compound	symmetry	system	theory	remark	phonon resistivity ρ_ph perpendicular to c at T = 300 K [micro-ohm cm]	c-axis resistivity due to electron-phonon scattering at 300 K [micro-ohm cm]	λ	electron mean free path (EMFP) at 300 K [nm]
Au3Ba2	#166	-	r2SCAN meta-GGA	-	32.34	37.99	0.335	7.107
Si3C	P-4m2	+0.8% biaxial strain in the (001) plane	DFT (PBEsol)	doubtful	47.27	82.95	0.185	13.09
RuVTiC	#164	-	r2SCAN meta-GGA	-	39.23	116.1	0.774	2.262
Mo2GeSi3	#99	-	r2SCAN meta-GGA	-	20.89	14.44	0.090	34.74